With PBEsol, we obtain for Mg_6 on fully CH3-terminated Si(111) (one CH3 on each top Si atom) (lowest-energy structure found, unreacted with the surface) (remark: the same calculation in r2SCAN+rVV10 missed its lab check; a larger cell may hold a lower, longer shape; the heaped form may be barely stable, or a saddle) a binding energy per atom against isolated adatoms (positive if bound) of 0.47 eV, an energy to detach one atom as an isolated adatom of 0.58 eV, an energy per atom relative to the bulk metal of 1.19 eV, a binding energy per atom against free atoms (positive if bound) of 0.52 eV, an energy to split into adsorbed clusters of 4 and 2 atoms of 0.91 eV and an energy to split into adsorbed clusters of 3 and 3 atoms of 1.35 eV.

Calculations on tetragonal TaAl3 (space group No. 139) (D0₂₂ structure, uniaxial strain (not stress) normal to (001), lateral lattice constrained) with r2SCAN yield a longitudinal modulus (at small strain) of 303 GPa.

Calculations on a C atom (in a molecule with no bond to the surface; bonded to 3 H and C) of intact adsorbed (1,5-cyclooctadiene)(ethylcyclopentadienyl)iridium on hydroxylated α-cristobalite SiO2(101) (single silanols, 4.9 OH/nm²) (adsorbed at an areal density of 0.61/nm²) with HSE06 ΔSCF on r²SCAN+rVV10 geometries (remark: its lab check passed, but had no case like this) yield a core-level C 1s binding energy (from the vacuum level of the adsorbate-free surface, calibrated to one measured line) of 290.47 eV.

Calculations on an F atom (bonded to Ti, and to Ru of the surface; one of 2 alike) of intact adsorbed TiF4 on Ru(0001)-p(2×2)-O (θ = 1/4, hcp sites) (adsorbed at an areal density of 0.99/nm²) with r²SCAN ΔSCF on r²SCAN+rVV10 geometries (remark: not checked against measurements; a bond of the surface opens) yield a core-level F 1s binding-energy shift (relative to F bonded to Ti in gaseous TiF4, after adding the adsorbate-free surface's work function) of -3.86 eV, an initial-state part of the F 1s shift (relative to F bonded to Ti in gaseous TiF4, after adding the adsorbate-free surface's work function) of -0.94 eV and a final-state (screening) part of the F 1s shift (relative to F bonded to Ti in gaseous TiF4, after adding the adsorbate-free surface's work function) of -2.92 eV.